{"formula": "NaIBr2", "sg": "R-3m", "xc": "DFT (LDA)", "lowest optical phonon at the zone centre (negative if imaginary) [cm⁻¹]": 61.71}